Calculated properties

## amorphous InGaZnO4 with 6.9 OH per nm², reaction O-H* + O-Zr(NMe2)3* → (O)2Zr(NMe2)2* + HNMe2 (later ligand exchange; following O-H* + Zr(NMe2)4 → O-Zr(NMe2)3* + HNMe2; the grafted Zr is bonded to one O and one OH of the surface), 1.16 nm² cell
r²SCAN+rVV10 results
remark: this method missed its lab check on barriers; a lower path may exist; may be largely strain; one patch of a glass that a learned potential made; the saddle may be that of another motion
activation barrier (from an intermediate): 0.03 eV